Computed values

## Ga4P5H3 (P1)
DFT-r2SCAN results
total magnetic moment per atom: 0.00 Bohr magnetons per atom

## MnSiTe₃ (R-3)
r²SCAN+rVV10 results
mass density: 5.50 g/cm3
formation energy with respect to competing phases: -22 meV per atom
atomization energy per atom: 3.45 eV atom⁻¹
Fermi-level density of states: 0.37 per eV per atom

## SrAlSiH (P3m1)
DFT-r2SCAN results
cell volume per atom: 19.1 Å3/atom

## ordered RbMg₀.₅Cd₀.₅Br₃ (P4/m)
DFT-HSE06 results
calculated bandgap energy: 3.16 eV